r²SCAN with semicore states gives the 18 Ga atoms in amorphous indium gallium zinc oxide with an atomic ratio of In:Ga:Zn = 1:1:2 (sample 2, generated by quenching, no defect introduced) (remark: such values missed their lab check; a learned potential made the glass) an overall mean magnitude of the ⁷¹Ga NMR quadrupolar coupling C_Q of 17.0 MHz and an average magnitude of C_Q(⁷¹Ga) for the 16 Ga atoms bonded to 4 O of 17.7 MHz. HSE06 on r²SCAN geometries predicts that the 36 Ga atoms in amorphous In-Ga-Zn oxide (In:Ga:Zn = 1:3:2) (defect-free, quenched sample 5) (remark: such values missed their lab check; a learned potential made the glass) has an overall mean magnitude of the ⁷¹Ga NMR quadrupolar coupling C_Q of 15.4 MHz, an average magnitude of C_Q(⁷¹Ga) for the 28 Ga atoms bonded to 4 O of 16.1 MHz and an average magnitude of C_Q(⁷¹Ga) for the 7 Ga atoms bonded to 5 O of 13.6 MHz.